We ran DFT-r2SCAN on TaMoAuAl5 (Pmm2) and found that its DOS near EF (about ±0.2 eV) is 0.283 states/eV per atom, its polycrystalline shear modulus in the Voigt-Reuss-Hill approximation is 95.98 GPa, its E_Hill is 238.4 GPa, its Poisson's ratio (Hill) is 0.242, its longitudinal wave speed cL in a polycrystal is 5.885 km/s and its transverse wave speed cT in a polycrystalline solid is 3.434 km/s.
We ran DFT-HSE06 on L12 VRh3 and found that its DOS near EF (about ±0.2 eV) is 0.367 states/eV per atom and its Fermi-surface average of vF is 7.352 10⁵ m/s.
We ran DFT-r2SCAN on Cd2AlO4 (I4/mmm) and found that its DOS near EF (about ±0.2 eV) is 0.903 states/eV per atom.
When SnSeTe (C2/m) ((100) biaxial strain, ε = -0.5%) is calculated with DFT (LDA) (remark: doubtful: the average over energy may be far from the value at the Fermi level itself, and can even change the other way), the DOS near EF (about ±0.2 eV) is 0.408 states/eV per atom.
We ran DFT (LDA) on Zn2N (P4_2/mnm) and found that its DOS near EF (about ±0.2 eV) is 0.438 states/eV per atom.
We ran DFT (LDA) on D1a MoNi4 (+0.75% uniaxial strain parallel to [110]) and found that its DOS near EF (about ±0.2 eV) is 1.013 states/eV per atom.
We ran DFT (LDA) on W2RuNi2Si4 (P3m1) and found that its DOS near EF (about ±0.2 eV) is 0.416 states/eV per atom.
We ran SCAN on NbNi (Pmma) and found that its DOS near EF (about ±0.2 eV) is 1.059 states/eV per atom and its Fermi-surface average of vF is 3.009 10⁵ m/s.
When MnCo4Al2Ga (Pmmm) is calculated with mBEEF (remark: doubtful), the DOS near EF (about ±0.2 eV) is 0.380 states/eV per atom, the spin polarization around the Fermi energy is 57.95 % and the maximum spin magnetic moment on a single atom is 3.388 μ_B.
When CaAlBr6 (Fm-3m) is calculated with AM05, the DOS near EF (about ±0.2 eV) is 0.961 states/eV per atom.
We ran DFT-PBEsol on Mo2Fe3Ni4 (C2/m) and found that its DOS near EF (about ±0.2 eV) is 1.020 states/eV per atom, its spin polarization around the Fermi energy is -30.94 % and its maximum spin magnetic moment on a single atom is 1.916 μ_B.
We ran optB88-vdW on MgCd3S3Se (Pmmm) (-0.75% biaxial strain in the (100) plane) and found that its DOS near EF (about ±0.2 eV) is 0.136 states/eV per atom, its strain-induced change in total energy is 0.944 meV atom⁻¹ and its mean in-plane stress σ∥ (positive = tensile) is -0.994 GPa.
When Nb3W5 (Im-3m) (-3.6% (001) biaxial strain, out-of-plane dimension fixed) is calculated with MS-PBEl, the DOS near EF (about ±0.2 eV) is 0.431 states/eV per atom.
We ran r²SCAN+SOC on PuIr3B2 (P6/mmm) ((0001) biaxial strain, ε = +0.8%) and found that its DOS near EF (about ±0.2 eV) is 0.569 states/eV per atom, its maximum spin magnetic moment on a single atom is 5.133 μ_B and its maximum absolute m_orb over all atomic sites is 1.693 μ_B.
We ran rev-vdW-DF2 on TaMo2S3Se3 (Cm) and found that its DOS near EF (about ±0.2 eV) is 0.378 states/eV per atom.
We ran DFT-r2SCAN on MoTiSiC3 (P3m1) and found that its DOS near EF (about ±0.2 eV) is 0.396 states/eV per atom.
When CoIr (P3m1) is calculated with PBEsol+SOC, the DOS near EF (about ±0.2 eV) is 1.088 states/eV per atom, the maximum spin magnetic moment on a single atom is 1.588 μ_B and the maximum absolute m_orb over all atomic sites is 0.087 μ_B.
We ran TASK on K2CrCl2Br2 (I4/mmm) and found that its DOS near EF (about ±0.2 eV) is 0.139 states/eV per atom, its spin polarization around the Fermi energy is 100 % and its maximum spin magnetic moment on a single atom is 3.943 μ_B.
When Sc2OsNi (P4/mmm) is calculated with DFT-r2SCAN (remark: doubtful), the DOS near EF (about ±0.2 eV) is 0.337 states/eV per atom.
When Sn2Te3 (R-3m) ((0001) biaxial strain, ε = +1.5%) is calculated with rVV10, the DOS near EF (about ±0.2 eV) is 0.534 states/eV per atom, the strain-induced change in total energy is 1.698 meV atom⁻¹ and the mean in-plane stress σ∥ (positive = tensile) is 0.460 GPa.
When Ta2Se3 (P2_1/m) is calculated with HISS, the DOS near EF (about ±0.2 eV) is 0.238 states/eV per atom.
When Fe8Ag (I4/mmm) is calculated with DFT-PBEsol, the DOS near EF (about ±0.2 eV) is 1.035 states/eV per atom, the spin polarization around the Fermi energy is -13.31 % and the maximum spin magnetic moment on a single atom is 2.422 μ_B.
When FePdNi2N (P4/mmm) is calculated with PBEsol+SOC, the DOS near EF (about ±0.2 eV) is 0.890 states/eV per atom, the maximum spin magnetic moment on a single atom is 2.689 μ_B and the maximum absolute m_orb over all atomic sites is 0.078 μ_B.
When tantalum phosphide (TaP) (Fm-3m) is calculated with HISS, the DOS near EF (about ±0.2 eV) is 0.573 states/eV per atom and the Fermi-surface average of vF is 8.194 10⁵ m/s.